formula & space group & method & result \\
\hline
MgAg$_{2}$Sn intermetallic & P4/mmm, #123 & r2SCAN & average Bader charge of Mg 1.59 e; average Bader charge of Ag -0.73 e; average Bader charge of Sn -0.13 e \\
Na$_{3}$Li$_{2}$I$_{3}$Br$_{2}$ & I4/mmm, #139 & r2SCAN+rVV10 & average Bader charge of Na 0.87 e; average Bader charge of Li 0.90 e; average Bader charge of I -0.86 e; average Bader charge of Br -0.91 e \\
K2LiTlSb2 & Ibam & r2SCAN+rVV10 & average Bader charge of K 0.76 e; average Bader charge of Li 0.87 e; average Bader charge of Tl 0.03 e; average Bader charge of Sb -1.21 e \\
C$_{12}$H$_{16}$Br$_{2}$N$_{4}$NiO$_{4}$ & P2$_{1}$/c, #14 & r2SCAN+rVV10 & average Bader charge of N -1.33 e; average Bader charge of H 0.32 e; average Bader charge of Ni 1.33 e; average Bader charge of C 0.43 e; average Bader charge of O -1.22 e; average Bader charge of Br -0.73 e \\
PdAuGa$_{4}$ intermetallic & P4/mmm, #123 & r2SCAN & average Bader charge of Pd -0.97 e; average Bader charge of Au -1.14 e; average Bader charge of Ga 0.53 e \\
BaSe$_{2}$ (barium diselenide) & C2/m, #12 & r2SCAN+rVV10 & average Bader charge of Ba 1.46 e; average Bader charge of Se -0.73 e \\
Mg$_{5}$Ir$_{4}$Sn intermetallic & C2/m, #12 & r2SCAN & average Bader charge of Mg 1.59 e; average Bader charge of Ir -2.08 e; average Bader charge of Sn 0.36 e \\
Y$_{3}$Rh$_{2}$In$_{3}$ intermetallic & P$\bar{6}$2m, #189 & r2SCAN & average Bader charge of Y 1.62 e; average Bader charge of Rh -1.60 e; average Bader charge of In -0.55 e \\
NbIrZn$_{2}$ intermetallic & Pmmn, #59 & r2SCAN & average Bader charge of Nb 1.33 e; average Bader charge of Ir -1.57 e; average Bader charge of Zn 0.12 e \\
VO2(IO3) & Cc & r2SCAN+rVV10 & average Bader charge of V 2.32 e; average Bader charge of I 2.78 e; average Bader charge of O -1.02 e \\
Tb5Au2Sb & I4/mcm & r2SCAN & average Bader charge of Tb 1.31 e; average Bader charge of Au -2.22 e; average Bader charge of Sb -2.02 e \\
thallium silver titanium selenide Tl$_{2}$Ag$_{2}$TiSe$_{4}$ & C222, #21 & r2SCAN+rVV10 & average Bader charge of Tl 0.61 e; average Bader charge of Ag 0.22 e; average Bader charge of Ti 1.61 e; average Bader charge of Se -0.82 e \\